- cubic CrMnRuSb [F-43m]: r2SCAN reflectance at a wavelength of 450 nm 47 %, reflectance at a wavelength of 550 nm 49 %, reflectance at a wavelength of 633 nm 47 %, reflectance at a wavelength of 650 nm 47 %
- tetragonal Fe4Pt [I4/m]: r2SCAN reflectance at a wavelength of 450 nm 51 %, reflectance at a wavelength of 550 nm 58 %, reflectance at a wavelength of 633 nm 62 %, reflectance at a wavelength of 650 nm 62 %
- tetragonal Zr4NbZn3 [P4/mmm]: r2SCAN reflectance at a wavelength of 450 nm 53 %, reflectance at a wavelength of 550 nm 54 %, reflectance at a wavelength of 633 nm 53 %, reflectance at a wavelength of 650 nm 52 %
- rock-salt AmS: r2SCAN reflectance at a wavelength of 450 nm 20 %, reflectance at a wavelength of 550 nm 26 %, reflectance at a wavelength of 633 nm 32 %, reflectance at a wavelength of 650 nm 33 %
- rhombohedral PdPt3Al4 [R3]: r2SCAN reflectance at a wavelength of 450 nm 48 %, reflectance at a wavelength of 550 nm 47 %, reflectance at a wavelength of 633 nm 55 %, reflectance at a wavelength of 650 nm 56 %
- orthorhombic BaPd2Ge [Pmmn]: r2SCAN reflectance at a wavelength of 450 nm 35 %, reflectance at a wavelength of 550 nm 53 %, reflectance at a wavelength of 633 nm 58 %, reflectance at a wavelength of 650 nm 59 %
- cubic TiIrPdCu [F-43m]: r2SCAN reflectance at a wavelength of 450 nm 57 %, reflectance at a wavelength of 550 nm 50 %, reflectance at a wavelength of 633 nm 52 %, reflectance at a wavelength of 650 nm 53 %
- Zr3NiAu2Al3 [P-62m]: r2SCAN reflectance at a wavelength of 450 nm 49 %, reflectance at a wavelength of 550 nm 51 %, reflectance at a wavelength of 633 nm 55 %, reflectance at a wavelength of 650 nm 55 %
- monoclinic Y2ON [C2/c]: r2SCAN reflectance at a wavelength of 450 nm 8 %, reflectance at a wavelength of 550 nm 80 %, reflectance at a wavelength of 633 nm 88 %, reflectance at a wavelength of 650 nm 89 %
- orthorhombic Hf4AuGa3 [Pmm2]: r2SCAN reflectance at a wavelength of 450 nm 38 %, reflectance at a wavelength of 550 nm 45 %, reflectance at a wavelength of 633 nm 52 %, reflectance at a wavelength of 650 nm 53 %
- tetragonal SrCa2Mg [P4mm]: r2SCAN reflectance at a wavelength of 450 nm 52 %, reflectance at a wavelength of 550 nm 62 %, reflectance at a wavelength of 633 nm 70 %, reflectance at a wavelength of 650 nm 71 %
- orthorhombic Mg8PdIn2 [Immm]: r2SCAN reflectance at a wavelength of 450 nm 77 %, reflectance at a wavelength of 550 nm 76 %, reflectance at a wavelength of 633 nm 75 %, reflectance at a wavelength of 650 nm 74 %